Computed values

With r2SCAN with HSE06 band edges, we obtain for nickel incorporated on the boron sublattice (NiB) in zinc-blende BP (F-43m) (remark: this method missed its lab check on levels) a zero phonon line (hole capture at charge -1) of 1.33 eV, a relaxation energy (hole capture at charge -1) of 0.14 eV, a mean phonon energy (hole capture at charge -1) of 58 meV, a lower bound on the Huang Rhys factor (hole capture at charge -1) of 2.5, a classical barrier to nonradiative capture (hole capture at charge -1) of 2.43 eV and an emission width at 300 K (hole capture at charge -1) of 0.24 eV. Calculations on gadolinium incorporated on the niobium sublattice (GdNb) in B-Nb2O5 (C2/c) with DFT-HSE06 (remark: a charge may not be stable) yield a zero phonon line (electron capture at charge -1) of 3.02 eV, a relaxation energy (electron capture at charge -1) of 1.59 eV, a mean phonon energy (electron capture at charge -1) of 53 meV, a lower bound on the Huang Rhys factor (electron capture at charge -1) of 30.1, a classical barrier to nonradiative capture (electron capture at charge -1) of 0.32 eV and an emission peak if radiative (electron capture at charge -1) of 1.43 eV. With DFT-HSE06, we obtain for titanium incorporated on the indium sublattice (TiIn) in ordered In0.125Al0.875N (Cm) (atomically ordered alloy) (remark: this method missed its lab check on levels) a zero phonon line (hole capture at charge 0) of 3.57 eV, a relaxation energy (hole capture at charge 0) of 0.85 eV, a mean phonon energy (hole capture at charge 0) of 89 meV, a lower bound on the Huang Rhys factor (hole capture at charge 0) of 9.5, a classical barrier to nonradiative capture (hole capture at charge 0) of 2.19 eV and an emission peak if radiative (hole capture at charge 0) of 2.72 eV. Calculations on iodine incorporated on the selenium sublattice (ISe) in 2H-WSe2 with DFT-HSE06 (remark: this method missed its lab check on levels) yield a zero phonon line (hole capture at charge 0) of 1.23 eV, a relaxation energy (hole capture at charge 0) of 0.07 eV, an emission peak if radiative (hole capture at charge 0) of 1.15 eV and an emission width at 300 K (hole capture at charge 0) of 0.14 eV.